Calculated properties

Compound & Space group & System & Theory & Surface energy γ [J/m2] \\
\hline
ordered W$_{0.5}$Mo$_{0.5}$B(100) surface & I$\bar{4}$m2 & 6.2 Å thick film & MACE-MPA-0 (machine-learned potential) & 3.35 \\